Calculated properties

| Compound | Symmetry | Case | Method | Remark | Result |
|---|---|---|---|---|---|
| Co2YSi2 | I4/mmm | geometry optimized at the r²SCAN level | r²SCAN + Boltzmann transport with a constant mean free path | this method missed its lab check; a component's sign depends on the scattering that is assumed | low-field ordinary Hall constant at 295 K for a field applied along the a direction (positive if hole-like) 3.40 ×10⁻¹⁰ m³/C; RH (ordinary, B → 0, B ∥ c, T = 295 K, negative if electron-like) -3.28 ×10⁻¹⁰ m³/C; ordinary RH at 295 K (low-field limit, directional average, negative if electron-like) 1.17 ×10⁻¹⁰ m³/C |
| unsupported 8-cation-layer HfO2 (110) slab cleaved from the monoclinic P21/c phase | - | 38 Å² surface cell, 1 O swapped for NH on each of the top and bottom faces | LDA on r²SCAN+rVV10 geometries | not checked against measurements; sensitive to the arrangement of H | absolute vacuum-level difference between the two surfaces 0.00 eV |
| bare Ir(111) | - | B atom (in C2H6B; bonded to 2 C, and to 3 Ir of the surface) of reacted BMe3 (split into C2H6B (on Ir) and CH3 (on Ir)), coverage 0.98 per nm² | r²SCAN ΔSCF on r²SCAN+rVV10 geometries | not checked against measurements; other products may be lower | core-level B 1s binding-energy shift (relative to B bonded to 3 C in gaseous BMe3, after adding the adsorbate-free surface's work function) -1.97 eV; initial-state part of the B 1s shift (relative to B bonded to 3 C in gaseous BMe3, after adding the adsorbate-free surface's work function) 2.09 eV; final-state (screening) part of the B 1s shift (relative to B bonded to 3 C in gaseous BMe3, after adding the adsorbate-free surface's work function) -4.06 eV |
| BOC(CH3)(CHC(CH3)(O)) adsorbed on Rh(211) | - | - | r²SCAN+rVV10//rev-vdW-DF2 | the same calculation in rev-vdW-DF2 missed its lab check; the slab's lower magnetic state isn't used | formation energy with BH3(g), H2O(g), CH4(g) and H2(g) as reference species 1.20 eV |
| m-ZrO2(-111) hydroxylated with 4.5 bridging OH nm⁻² | - | inhibitor layer of 3-hexyne (bound by hexyne + H* → C6H11*), 1.33 nm² periodic slab model | HSE06-D3(BJ)//r²SCAN+rVV10 | r2SCAN+rVV10 missed its lab check on layers' densities and losses; sensitive to the site; this layer may not form | stepwise reaction energy per added molecule for a coverage increase from 0 to 0.8 molecules/nm² -2.11 eV; stepwise reaction energy per added molecule for a coverage increase from 0.8 to 1.5 molecules/nm² -2.20 eV; stepwise reaction energy per added molecule for a coverage increase from 1.5 to 2.3 molecules/nm² -1.92 eV; stepwise reaction energy per added molecule for a coverage increase from 2.3 to 3 molecules/nm² -2.03 eV; stepwise reaction energy per added molecule for a coverage increase from 3 to 3.8 molecules/nm² -1.09 eV |
| Cu | Fm-3m | Re on Cu's site | GGA-PBEsol | this method missed its lab check | principal value of the isotropic elastic dipole tensor, P (positive = expansive) 4.6 eV |
| hcp Ru(11-20) with 7.5 nm⁻² of O, randomly deposited and then annealed | - | mean value from 2 model surfaces, 80 Å² per periodic surface cell | r²SCAN | - | mean Ru-O nearest-neighbour distance for bonds between added atoms and the substrate 2.04 Å |
| bare Mo(110) | - | reaction Hf(NMe2)4 → Hf(NMe2)3* + NMe2* (Hf(NMe2)4 = tetrakis(dimethylamido)hafnium) at a full inhibitor layer of pyridine (bound by pyridine → C5H4N* + ½ H2; 4.6 per nm²), 1.54 nm² cell, gas at 10 Pa | transition-state theory on optB88-vdW//r²SCAN+rVV10 | not checked against measurements; a higher saddle may lie on the way; with estimated vibrations | base-10 logarithm of the unimolecular rate constant from the adsorbed state in s⁻¹ at 250 °C -27.8 |
| β-Si3N4(0001) with 6.0 NH2 and 6.0 NH per nm² | - | surface N atom (bonded to 2 H and Si, and to Hf of the adsorbate; donating an H bond to N; 0.1 Å above the adsorbate-free surface's top heavy atom; one of 3 alike) beside the adsorbed product of the step N-H* + Hf(OMe)4 → N-Hf(OMe)3* + MeOH, coverage 0.67 per nm² | r²SCAN ΔSCF on r²SCAN+rVV10 geometries | its lab check passed, but had no case like this; the product may have lower forms | binding energy Eb of the nitrogen 1s level with respect to the vacuum level of the surface without adsorbates (calibrated to one measured line) 402.22 eV; N 1s core-level shift with respect to the substrate line 1.80 eV; N 1s BE shift from the substrate line (initial-state part only) 1.04 eV; screening component of the substrate-referenced nitrogen 1s binding-energy shift 0.76 eV |
| cubic diamond (carbon) | - | substitutional ruthenium atom (RuC), net spin moment: 0 μB for charge 0, 1 μB for charge -1 | HSE | such values missed their lab check | reorganization energy in charge state 0, from the optimized geometry of charge state -1 0.35 eV; Huang-Rhys parameter for charge state 0, from the relaxed geometry of charge state -1 10; accepting-mode phonon energy ħΩ for charge state 0, along the 0/-1 configuration coordinate 35 meV; reorganization energy in charge state -1, from the optimized geometry of charge state 0 0.28 eV; Huang-Rhys parameter for charge state -1, from the relaxed geometry of charge state 0 8.9; accepting-mode phonon energy ħΩ for charge state -1, along the 0/-1 configuration coordinate 31 meV |
| 4H-SiC(0001), with one H on each top Si atom, after adsorbing 12.2 H per nm² | - | in-plane supercell area: 0.98 nm2 | r²SCAN+rVV10 | a rebuilt layer, which a real surface needn't reach; on the hexagonally stacked one of this polytype's two terraces; this method missed its lab check on level shifts | change in vacuum level on surface modification, aligned to the potential in the slab interior -0.33 eV |
| gas-phase reaction Se(NEt2)2 → Se(NEt2) + NEt2 | - | - | a collision-limit estimate on PBE0-D3(BJ) | not checked against measurements | log10(k∞,max/s⁻¹) at 200 °C 2.9; log10(k∞,max/s⁻¹) at 300 °C 5.9; log10(k∞,max/s⁻¹) at 400 °C 8.0 |